According to r2SCAN+U, Mn3(PO4)2 [#14] has an effective mass of electrons of 0.47 m0.
According to r2SCAN+U+rVV10 shifted to the HSE06 gap, ordered Cs0.5Li0.5FeCl4 [#12] has a direct absorption onset at α = 1 μm⁻¹ of 3.62 eV, a calculated absorption onset relative to the band gap of 0.09 eV, a direct absorption onset at α = 10 μm⁻¹ of 3.84 eV, an absorption coefficient at 589 nm from direct transitions of 0.00 per μm and a theoretical maximum power conversion efficiency of a 0.5 μm thick solar cell from direct absorption of 0.8 %.
According to r2SCAN+rVV10, cesium mercury scandium selenide (CsHgScSe3) [#63] has an enthalpy of formation of -1.32 eV atom⁻¹.
According to r2SCAN, intermetallic PtGa [#62] has a D(EF) of 0.25 per eV per atom.
At the r2SCAN level, Ni7AlSb2P2 [#139] shows a 3d orbital population per Ni atom (occupied states) of 8.9, an occupied Ni 3d band center relative to the Fermi level of -2.21 eV, a 3p orbital population per Al atom (occupied states) of 2.5, an occupied Al 3p band center relative to the Fermi level of -4.04 eV, a 5s orbital population per Sb atom (occupied states) of 1.8 and an occupied Sb 5s band center relative to the Fermi level of -9.59 eV.
At the r2SCAN level, intermetallic Sr4Cu2Au5 [#10] shows an enthalpy of formation of -0.59 eV atom⁻¹.
According to r2SCAN+rVV10, C5H14Cl4N3Sb [#2] has an enthalpy of formation of -0.39 eV atom⁻¹.
According to r2SCAN, Cu2CdSiSe4 [#121] has an elastic constant C11 of 92.0 GPa, an elastic constant C12 of 59.1 GPa, an elastic constant C13 of 55.8 GPa, an elastic constant C33 of 83.1 GPa, an elastic constant C44 of 35.8 GPa and an elastic constant C66 of 37.2 GPa.